First-principles data

Within HSE03, SrPbBa₂O₄ (space group P4/mmm) (remark: doubtful: the cell and its end members may not have kept one structure) is found to have a ΔE_mix vs. Pm3̄m Ba₃SrO₄ and Pm3̄m Pb₃SrO₄ of -14.54 meV atom⁻¹.